Simulation summary

[DFT (r2SCAN)] SrCa2Pt2 (space group P4/mbm): unscreened intraband plasma energy = 2.12 eV, lowest principal unscreened plasma frequency = 1.99 eV, energy of the lowest plasmon mode = 8.30 eV, localized surface plasmon resonance quality factor −ε1/ε2 at 633 nm = 0.03, percentage of solar radiation absorbed by an opaque slab = 48 %, VLT (10 nm film) = 31 %
[DFT (r2SCAN)] TaWMoMn (space group #216): unscreened intraband plasma energy = 3.26 eV, energy of the lowest plasmon mode = 15.88 eV, localized surface plasmon resonance quality factor −ε1/ε2 at 633 nm = 0.03, percentage of solar radiation absorbed by an opaque slab = 37 %, VLT (10 nm film) = 12 %, interband ε2 averaged over 800–2500 nm = 42
[DFT (r2SCAN)] SmAuAs2 (space group Cmce): unscreened intraband plasma energy = 3.47 eV, lowest principal unscreened plasma frequency = 1.14 eV, energy of the lowest plasmon mode = 14.89 eV, percentage of solar radiation absorbed by an opaque slab = 48 %, VLT (10 nm film) = 21 %, spectral extent of optical hyperbolicity = 0.53 eV
[DFT (r2SCAN)] WPt₅ (space group #189): unscreened intraband plasma energy = 4.21 eV, lowest principal unscreened plasma frequency = 3.50 eV, localized surface plasmon resonance quality factor −ε1/ε2 at 633 nm = 0.00, percentage of solar radiation absorbed by an opaque slab = 34 %, VLT (10 nm film) = 13 %, spectral extent of optical hyperbolicity = 0.00 eV
[DFT (r2SCAN)] BaAg₂Ga (space group #194): unscreened intraband plasma energy = 4.97 eV, lowest principal unscreened plasma frequency = 1.92 eV, energy of the lowest plasmon mode = 2.94 eV, extent of the optically clear region above the plasmon energy = 0.00 eV, localized surface plasmon resonance quality factor −ε1/ε2 at 633 nm = 0.55, percentage of solar radiation absorbed by an opaque slab = 36 %
[DFT (r2SCAN)] Ti₂WRu (space group #123): unscreened intraband plasma energy = 6.67 eV, lowest principal unscreened plasma frequency = 6.02 eV, energy of the lowest plasmon mode = 12.00 eV, percentage of solar radiation absorbed by an opaque slab = 38 %, VLT (10 nm film) = 18 %, spectral extent of optical hyperbolicity = 0.00 eV
[DFT (r2SCAN)] Ba₂SrCaAu (space group #123): unscreened intraband plasma energy = 2.44 eV, lowest principal unscreened plasma frequency = 2.29 eV, energy of the lowest plasmon mode = 3.80 eV, extent of the optically clear region above the plasmon energy = 0.00 eV, localized surface plasmon resonance quality factor −ε1/ε2 at 633 nm = 1.3, percentage of solar radiation absorbed by an opaque slab = 37 %
[DFT (r2SCAN)] PdAu₈In₂ (space group #12): unscreened intraband plasma energy = 7.11 eV, lowest principal unscreened plasma frequency = 6.42 eV, localized surface plasmon resonance quality factor −ε1/ε2 at 633 nm = 1.0, percentage of solar radiation absorbed by an opaque slab = 24 %, VLT (10 nm film) = 33 %, spectral extent of optical hyperbolicity = 0.00 eV
[DFT (r2SCAN)] Ba₂Ag₃InAl₄ (space group #115): unscreened intraband plasma energy = 4.15 eV, lowest principal unscreened plasma frequency = 2.90 eV, energy of the lowest plasmon mode = 10.90 eV, localized surface plasmon resonance quality factor −ε1/ε2 at 633 nm = 0.45, percentage of solar radiation absorbed by an opaque slab = 37 %, VLT (10 nm film) = 33 %
[DFT (r2SCAN)] RhPt₄Cu₄ (space group #139): unscreened intraband plasma energy = 5.11 eV, lowest principal unscreened plasma frequency = 4.69 eV, localized surface plasmon resonance quality factor −ε1/ε2 at 633 nm = 0.97, percentage of solar radiation absorbed by an opaque slab = 26 %, VLT (10 nm film) = 26 %, spectral extent of optical hyperbolicity = 0.00 eV
[DFT (r2SCAN)] ScPt6Sn (space group P4/mmm): unscreened intraband plasma energy = 3.69 eV, lowest principal unscreened plasma frequency = 3.64 eV, energy of the lowest plasmon mode = 23.14 eV, percentage of solar radiation absorbed by an opaque slab = 42 %, VLT (10 nm film) = 15 %, spectral extent of optical hyperbolicity = 0.00 eV
[DFT (r2SCAN)] Ba₂IrGa₇ (space group #115): unscreened intraband plasma energy = 3.79 eV, lowest principal unscreened plasma frequency = 2.60 eV, energy of the lowest plasmon mode = 12.01 eV, localized surface plasmon resonance quality factor −ε1/ε2 at 633 nm = 0.44, percentage of solar radiation absorbed by an opaque slab = 38 %, VLT (10 nm film) = 25 %